Nb₈AsP₇ in C2, ε_biax = +1.5% in the (001) plane, all other strains zero; GGA-PBE; E_strain: 9.424 meV/atom; mean biaxial stress (tension positive): 6.297 GPa
rock-salt ScN, -3% biaxial strain parallel to (001); LDA; E_strain: 33.94 meV/atom; mean biaxial stress (tension positive): -18.05 GPa
Y2Sc3N5 in R-3m, -0.75% biaxial strain in the (10-10) plane; GGA-PBEsol; E_strain: 2.007 meV/atom; mean biaxial stress (tension positive): -3.303 GPa
Mo₂SSe₃, two-dimensional crystal, +1.5% uniaxial strain along the shortest lattice vector; GFN1-xTB (tight binding); E_strain: 1.635 meV/atom; uniaxial stress (tension positive): 1.062 N/m